| crystal | space group | system | functional | remark | smallest-magnitude principal value of the ¹⁷O hyperfine tensor [MHz] | intermediate-magnitude principal value of the ¹⁷O hyperfine tensor [MHz] | largest-magnitude principal value of the ¹⁷O hyperfine tensor [MHz] | core correction A1c to the ¹⁷O Fermi-contact hyperfine coupling [MHz] |
|---|---|---|---|---|---|---|---|---|
| low quartz (SiO₂) | - | interstitial F atom paired with As at the Si position, charge +1, spin 1/2, about C1 symmetry, nucleus: O with 2 Si at 1.65 Å, 1.93 Å from the atom with the most spin | HSE06 | - | -48.2 | -49.0 | -255 | 56.5 |
| monoclinic HfO₂ | P2₁/c | interstitial W atom, charge +1, spin 1/2, about C1 symmetry, nucleus: O with 3 Hf at 2.03 to 2.12 Å, 2.93 Å from the atom with the most spin | HSE06 | - | -17.0 | -17.1 | -29.1 | 2.89 |
| baddeleyite (ZrO₂) | - | Fe at the Zr position, charge 0, spin 2, about C1 symmetry, nucleus: O with 3 Zr at 2.10 to 2.20 Å and 1 Fe at 2.31 Å, 2.31 Å from the atom with the most spin | HSE06 | the ground state is unsure | -6.70 | -6.97 | -15.2 | 1.72 |
| theta-Al₂O₃ | - | Al monovacancy, charge +2, spin 3/2, on the Al site with 4 O at a mean 1.77 Å, about C1 symmetry, nucleus: O with 1 O at 1.32 Å and 1 Al at 2.16 Å, 6.36 Å from the atom with the most spin | HSE06 | a lower, rearranged state exists; the state is in doubt; the ground state is unsure | 16.3 | 18.1 | -91.0 | 30.5 |
| B1 MgO | - | P at the O position, charge 0, spin 1/2, about D3d symmetry, nucleus: O with 6 Mg at 2.06 to 2.15 Å, 3.08 Å from the atom with the most spin, mean of 6 alike | HSE06 | - | 2.14 | 2.33 | 2.35 | -0.17 |
| B4 ZnO | - | Zn monovacancy, charge -1, spin 1/2, about Cs symmetry, nucleus: O with 3 Zn at 2.00 to 2.01 Å, with the most spin | HSE06 | - | 69.1 | 69.3 | -305 | 108 |
| rutile (TiO₂) | - | Ga at the Ti position, charge +1, spin 1, about Cs symmetry, nucleus: O with 3 Ti at 1.92 to 2.09 Å, 2.71 Å from the atom with the most spin, mean of 2 alike | HSE06 | - | -0.98 | -9.08 | -10.3 | 4.62 |
| InGaZnO₄ | P2/m | Pt at the Ga position, Ga and Zn ordered in rows, charge +2, spin 1/2, about C1 symmetry, nucleus: O with 1 Pt at 1.91 Å, 1 Ga at 1.93 Å and 1 Zn at 2.13 Å, 1.91 Å from the atom with the most spin | HSE06 | - | -11.3 | -14.4 | -85.7 | 18.5 |